First-principles data

According to DFT (r2SCAN), the (110) tetragonal RbKBrI surface in P4/mmm (film thickness 3.5 Å) has a surface formation energy of 0.13 J/m^2.
According to DFT-PBEsol, the (101) tetragonal YGa₆ surface in P4/nbm (film thickness 9.2 Å) has a surface formation energy of 1.06 J/m^2.
At the DFT-PBEsol level, the (100) tetragonal Mg₂Zn₃Se₅ surface in I4̄m2 (film thickness 6.1 Å) shows a surface formation energy of 0.47 J/m^2.
At the DFT (r2SCAN) level, the (110) surface of MnRhCoSi in F-43m (6.1 Å film) (remark: doubtful: it includes the strain energy of another functional's geometry) shows a surface formation energy of 2.07 J/m^2.
According to SevenNet-l3i5 (machine-learned potential), the (010) surface of Y2Ni3B6 in Cmmm (4.3 Å film) has a surface formation energy of 2.42 J/m^2.
According to hybrid DFT (HSE06), the (100) orthorhombic MgNiSn₂ surface in Cmmm (film thickness 6.9 Å) (remark: doubtful: it includes the strain energy of another functional's geometry) has a surface formation energy of 0.82 J/m^2.
According to r2SCAN+rVV10, the (100) surface of Sr2MnTeO6 in I4/m (11.2 Å film) (remark: not the ground state) has a surface formation energy of 0.93 J/m^2.
At the hybrid DFT (HSE06) level, the (112̄0) rhombohedral Na₂Li₂SrP₂ surface in R3̄m (film thickness 11.1 Å) shows a surface formation energy of 0.71 J/m^2.